First-principles data

COH(ads) → CO(ads) + H(ads) on Si-terminated PtSi(011) (axes b < a < c)
functional: harmonic transition-state theory on r2SCAN+rVV10//rev-vdW-DF2
remark: the same calculation in rev-vdW-DF2 missed its lab check on barriers; the surface itself rearranges
log₁₀ of the forward rate constant k_f (s⁻¹) at 200 °C: 7.7
log₁₀ of the forward rate constant k_f (s⁻¹) at 300 °C: 8.6
log₁₀ of the forward rate constant k_f (s⁻¹) at 400 °C: 9.2
300 °C reverse rate constant per site at unit coverages, log10(k/s⁻¹): -3.9

rutile cell of 8 TiO2 formula units with 2 Ti replaced with Ga and 1 O atom removed, lowest-energy arrangement considered, (101) film with in-plane lattice parameters fixed to those of MoO2, SG P1, axes as in ideal rutile
functional: r2SCAN+rVV10
remark: this method missed its lab check; for one orientation of the dopants; r2SCAN+rVV10 missed a lab check of how strain shifts anatase's soft mode; undoped rutile TiO2 comes out much too soft
soft-mode wavenumber along a: 75 1/cm
soft phonon frequency for polarization along b: 75 1/cm
soft-mode frequency (E ∥ c): 130 1/cm
soft-mode dielectric strength normalised to the sum over all polar phonons (E ∥ a): 0.14
b-axis soft-mode contribution normalized to the b-axis ionic dielectric constant: 0.13
Δε_soft/ε_ion along c: 0.37

zinc-blende GaAs in F-43m, As on Ga's site next to O on As's site, charge +1, atom: As with 3 As at 2.48 Å and 1 O at 3.11 Å, part of the defect
functional: r2SCAN ΔSCF
remark: such values missed their lab check; one k-point can split like atoms by about 0.3 eV
As 3d core-level shift relative to the perfect crystal: 1.27 eV
As 3d initial-state CLS vs. defect-free bulk: 1.33 eV
screening contribution to the As 3d binding-energy shift with respect to the pristine crystal: -0.06 eV

first transition state in the aqueous cleavage of the Ge-O bond of Ge(OH)3-OGe(OH)3 (a cluster model of GeO2) by two HF, 3 further explicit waters, etchant at 1 mol/L, its parts already together, associative path; at this point: Ge-F forms and 2 H transfers
functional: B3LYP-D4/C-PCM
Ge–O distance to the leaving group: 1.797 Å
absolute value of the imaginary frequency: 146 1/cm
incipient Ge–F bond length: 2.339 Å
forming bond–leaving group bond angle: 84 degrees

densified amorphous SiO2, one Kr atom, at one cell's bottleneck, in a ring of 9 Si and 9 O atoms, centred 1.43 Å from the nearest atom of the undisturbed glass, closest contact Kr to O 2.59 Å
functional: PBE0-D3(BJ) on r2SCAN+rVV10 geometries
remark: not checked against measurements; the glass is a bond-switching model
permeation barrier (highest point on the lowest-barrier path through the glass, relative to the free gas): 3.94 eV
percolation barrier for diffusion through the glass, measured from the deepest site: 3.34 eV

gaseous MoH2F2⁻, quartet, anion of: difluorodihydridomolybdenum
functional: B2GP-PLYP-D3(BJ)//ωB97X-D3(BJ)
remark: a ground state's spin is unsure
doublet-state electronic energy with respect to the quartet state: 0.17 eV

cubic magnesium oxide in Fm-3m, Er-on-Mg substitution (Er_Mg), q = +1, n_def = 1 × 10²⁰ cm⁻³, no scattering by free carriers
functional: r2SCAN + T-matrix and Boltzmann transport
remark: this method missed its lab check on dopants that give free carriers; the defect's scattering is probably a little low
mean defect-induced phonon scattering rate at 2 THz: 4.5 ns⁻¹
mean defect-induced phonon scattering rate at 3 THz: 57 ns⁻¹
mean defect-induced phonon scattering rate at 4 THz: 460 ns⁻¹
mean defect-induced phonon scattering rate at 6 THz: 93 ns⁻¹
mean defect-induced phonon scattering rate at 8 THz: 78 ns⁻¹
mean defect-induced phonon scattering rate at 12 THz: 180 ns⁻¹

HF at the mono-Cl-terminated Si(111) surface, one Cl per topmost Si, undissociated, 0.87 molecules/nm²
functional: r2SCAN+rVV10
shortest nonbonded H···Cl distance between adsorbate H and surface Cl: 2.66 Å
largest change in F-H bond length on adsorption: 0.005 Å

CCH2CH2CCCH2CHC* → CH2CCCH2CHC* + CH2C* on Ir(211)
functional: RPBE//rev-vdW-DF2
activation barrier relative to the adsorbed reactant: 1.77 eV

reaction Mo((CH3)3CN)2(N(CH3)2)2* → Mo((CH3)3CN)2(CH3NCH2)(N(CH3)2)* + H* on Mo(110) precovered with 9.1 NH per nm², 1.75 nm² surface supercell
functional: harmonic transition-state theory on rev-vdW-DF2
remark: this method missed its lab check on clean surfaces' barriers; it may split as it lands; the layer rearranges into a higher form than its reference, and a lower one may exist; may be too fast, as any rise to the separated fragments isn't counted
log₁₀ of the forward rate constant k_f (s⁻¹) at 200 °C: -1.9
log₁₀ of the forward rate constant k_f (s⁻¹) at 300 °C: -0.6
log₁₀ of the forward rate constant k_f (s⁻¹) at 400 °C: 0.4

bare TiN(100) slab, MoOCl4 adsorbed, 1.16 nm² surface unit cell
functional: r2SCAN+rVV10
remark: the adsorbed molecule has a nearly broken bond
change in the cell's dipole moment on adsorption (positive if its positive end points outward): -1.61 e Å
Φ(with adsorbate) − Φ(without adsorbate): 2.46 eV
zero-point energy correction to the adsorption energy: 0.03 eV
harmonic adsorption entropy at 250 °C and 1 bar: -203 J/(mol K)

aqueous [Co(C3H2O4)2(H2O)2]²⁻ ion, octahedral, quartet, ligand bound by 4 carboxyl O; ligand, in any protonation state: malonate
functional: B3LYP-D4/C-PCM with no outer waters
O-H bond distance (most positive H): 0.971 Å
zero-point vibrational energy (ZPVE): 410.5 kJ mol⁻¹
coordination number of Co: 6

a-HfO2 with a surface OH coverage of 6.7 per nm², HfCl4 adsorbed on a full inhibitor layer of (dimethylamino)trimethylsilane (bound by SiMe3(NMe2) + H* → SiC3H9* + C2H7N; 2.5 per nm²), 1.19 nm² surface unit cell
functional: transition-state theory on r2SCAN+rVV10
remark: not checked against measurements; one patch of a glass that a learned potential made; with estimated vibrations
Arrhenius activation energy for molecular desorption (250 °C): 1.26 eV
log10 of the attempt frequency for molecular desorption in s⁻¹ at 250 °C: 18.9
log10 of the rate coefficient for molecular desorption in s⁻¹ at 150 °C: 3.9
log10 of the rate coefficient for molecular desorption in s⁻¹ at 250 °C: 6.8
log10 of the rate coefficient for molecular desorption in s⁻¹ at 350 °C: 8.7

SiO2 on the polar faces of 4H-SiC (model 4), C atom (bonded to 4 Si at 1.85 to 1.90 Å; 2.6 Å from the defect's centre; 1.4 Å into the 4H-SiC from the interface at the Si face (0001) of 4H-SiC) at a C dangling bond (backed by three Si, a C adatom on the hollow site) (charge 0; spin moment 1 μB; 0.4 Å into the amorphous SiO2 from the interface at the Si face (0001) of 4H-SiC) in a stack
functional: HSE06 ΔSCF
remark: atoms' shifts narrowly missed their lab check; one small model of the interface; the mean of any spin-split line
C 1s XPS peak shift toward higher binding energy relative to the mean line inside defect-free 4H-SiC: -0.23 eV

clean Si(001)-2×1, strained by −3.0% in its plane, neutral Sn atom on Si's site, 2.22 nm² cell
functional: HSE06-D3(BJ)//r2SCAN+rVV10
remark: r2SCAN+rVV10 missed its lab check
segregation energy to the 6th atomic layer from the 9th (negative = energetically favored): -0.02 eV

a-InGaZnO (In:Ga:Zn = 2:1:1), O atom (of a hydroxyl; neighbours Ga at 2.12 Å (which has 6 O), In at 2.18 Å (6 O), In at 2.33 Å (6 O); H at 0.978 Å; 0.98 Å from the defect) at interstitial H (charge +1; as a hydroxyl; nearest metals In at 2.6 Å, In at 2.8 Å, Ga at 2.8 Å, In at 2.9 Å and Ga at 3.1 Å), 1 eV broadening, energies calibrated against the measured ZnO peak
functional: LAK with a full core hole on r2SCAN geometries
remark: such values missed their lab check; a learned potential made the glass
photon energy at which the O K-edge absorption cross section first reaches 0.25 Mb: 533.69 eV
intensity-weighted mean energy of the O K-edge absorption (528–548 eV): 539.28 eV
energy of the sole O K-edge XANES peak: 535.8 eV